1. Ra(OH)Br [Pnma]: hybrid DFT (HSE06) calculated smallest valence-to-conduction band separation at the same k-point 5.27 eV, calculated band gap including spin-orbit coupling 5.11 eV, calculated lowest direct energy gap with spin–orbit effects 5.11 eV